As substituting for Si in plane 1 (site 1, 4 Si neighbors) at the a-Pt0.50Si0.50/Si interface, sample 1 by DFT-r2SCAN -> V_doped − V_undoped 2.13 Å^3, remaining energy difference once the dopant is removed 0.00032 eV, magnitude of the irreversible volume change left after dopant removal 0.024 Å^3
Σ5(210) GB of Ir with the loose-site Ir atom replaced by S by r²SCAN (VASP, on a learned potential's structure, grain ang: 14, mesh ang: 32, relaxed ang: 10) -> grain boundary segregation energy per defect -2.43 eV